First-principles data

crystal; space group; functional; remark; result
HfV2Se6; C2/m; r²SCAN+rVV10; -; "stiffness matrix element C11 41.5 GPa; stiffness matrix element C12 18.5 GPa; stiffness matrix element C13 36.6 GPa; stiffness matrix element C22 120 GPa; stiffness matrix element C23 19.7 GPa; stiffness matrix element C33 58.8 GPa"
alpha-protactinium metal; -; r²SCAN; -; "stiffness matrix element C11 144 GPa; stiffness matrix element C12 117 GPa; stiffness matrix element C13 37.7 GPa; stiffness matrix element C33 231 GPa; stiffness matrix element C44 70.0 GPa; stiffness matrix element C66 39.4 GPa"
Ir₃GeB; P2₁/m; r²SCAN; -; stiffness matrix element C46 43.1 GPa
C7H7NO3S; P-1; r²SCAN+rVV10; -; "stiffness matrix element C24 -1.0 GPa; stiffness matrix element C25 5.6 GPa; stiffness matrix element C26 0.2 GPa; stiffness matrix element C34 4.3 GPa; stiffness matrix element C35 4.8 GPa; stiffness matrix element C36 3.8 GPa"
Y₂Rh₅B₄; Fmmm; r²SCAN; -; "stiffness matrix element C44 71.2 GPa; stiffness matrix element C55 93.5 GPa; stiffness matrix element C66 92.5 GPa"
Y₅Si₂B₈; P4/mbm; r²SCAN; -; "stiffness matrix element C11 320 GPa; stiffness matrix element C12 66.3 GPa; stiffness matrix element C13 50.9 GPa; stiffness matrix element C33 211 GPa; stiffness matrix element C44 96.8 GPa; stiffness matrix element C66 113 GPa"
Ca₃PbF₂; Cmcm; r²SCAN; -; "stiffness matrix element C11 72.4 GPa; stiffness matrix element C12 27.1 GPa; stiffness matrix element C13 27.6 GPa; stiffness matrix element C22 64.4 GPa; stiffness matrix element C23 28.2 GPa; stiffness matrix element C33 92.4 GPa"
LiMo₆Cl₁₃; P1̄; r²SCAN+U; -; "stiffness matrix element C45 -5.1 GPa; stiffness matrix element C46 -0.1 GPa; stiffness matrix element C56 0.5 GPa"
Tb₆Ni₂Ga; Immm; r²SCAN; -; "stiffness matrix element C11 88.5 GPa; stiffness matrix element C12 38.3 GPa; stiffness matrix element C13 52.2 GPa; stiffness matrix element C22 94.7 GPa; stiffness matrix element C23 39.4 GPa; stiffness matrix element C33 95.3 GPa"
La₃Se₂S; Immm; r²SCAN+rVV10; -; "stiffness matrix element C44 19.2 GPa; stiffness matrix element C55 86.1 GPa; stiffness matrix element C66 18.6 GPa"
selenious anhydride; Cc; r²SCAN+rVV10; elastically unstable; stiffness matrix element C46 -9.5 GPa
C₂₃H₂₈N₂O₅; C2; r²SCAN+rVV10; -; "stiffness matrix element C11 19.6 GPa; stiffness matrix element C12 2.7 GPa; stiffness matrix element C13 10.6 GPa; stiffness matrix element C22 18.5 GPa; stiffness matrix element C23 8.3 GPa; stiffness matrix element C33 17.3 GPa"
La₃RhAl; C2/m; r²SCAN; -; "stiffness matrix element C44 21.7 GPa; stiffness matrix element C55 16.2 GPa; stiffness matrix element C66 11.2 GPa; stiffness matrix element C15 1.4 GPa; stiffness matrix element C25 -3.1 GPa; stiffness matrix element C35 4.3 GPa"
NiRh₄Al₅; P4/mmm; r²SCAN; -; "stiffness matrix element C11 325 GPa; stiffness matrix element C12 142 GPa; stiffness matrix element C13 159 GPa; stiffness matrix element C33 294 GPa; stiffness matrix element C44 124 GPa; stiffness matrix element C66 124 GPa"
Cs₃NpO₄(OH)₂·3H₂O; C2/c; r²SCAN; -; "stiffness matrix element C44 9.3 GPa; stiffness matrix element C55 11.1 GPa; stiffness matrix element C66 11.8 GPa; stiffness matrix element C15 4.5 GPa; stiffness matrix element C25 -0.3 GPa; stiffness matrix element C35 7.3 GPa"
AuPb₂; I4/mcm; r²SCAN; -; "stiffness matrix element C11 75.1 GPa; stiffness matrix element C12 54.8 GPa; stiffness matrix element C13 56.2 GPa; stiffness matrix element C33 86.0 GPa; stiffness matrix element C44 12.0 GPa; stiffness matrix element C66 11.3 GPa"
BaNb(PO₄)₂; C2/m; r²SCAN; -; stiffness matrix element C46 -11.8 GPa
witherite (barium carbonate); Pnma; r²SCAN; -; "stiffness matrix element C44 27.9 GPa; stiffness matrix element C55 26.5 GPa; stiffness matrix element C66 22.8 GPa"
BaCdBiF; P4/nmm; r²SCAN+rVV10; -; "stiffness matrix element C11 92.8 GPa; stiffness matrix element C12 20.3 GPa; stiffness matrix element C13 31.5 GPa; stiffness matrix element C33 46.5 GPa; stiffness matrix element C44 21.8 GPa; stiffness matrix element C66 19.0 GPa"
ZnBeS₂; Cm; r²SCAN; -; stiffness matrix element C46 12.1 GPa
La3Rh4Ge4; Immm; r²SCAN; -; "stiffness matrix element C11 160 GPa; stiffness matrix element C12 87.0 GPa; stiffness matrix element C13 76.0 GPa; stiffness matrix element C22 186 GPa; stiffness matrix element C23 110 GPa; stiffness matrix element C33 187 GPa"
Na₂C₃O₂; C2/c; r²SCAN; -; "stiffness matrix element C11 55.3 GPa; stiffness matrix element C12 33.3 GPa; stiffness matrix element C13 18.6 GPa; stiffness matrix element C22 108 GPa; stiffness matrix element C23 18.7 GPa; stiffness matrix element C33 58.1 GPa"
BaMg₉Pd₃; C2/m; r²SCAN; -; "stiffness matrix element C44 30.8 GPa; stiffness matrix element C55 10.2 GPa; stiffness matrix element C66 14.9 GPa; stiffness matrix element C15 -2.2 GPa; stiffness matrix element C25 -6.1 GPa; stiffness matrix element C35 0.2 GPa"
Sc₂NiSi₃; Fmmm; r²SCAN; -; "stiffness matrix element C11 152 GPa; stiffness matrix element C12 49.7 GPa; stiffness matrix element C13 50.2 GPa; stiffness matrix element C22 283 GPa; stiffness matrix element C23 107 GPa; stiffness matrix element C33 286 GPa"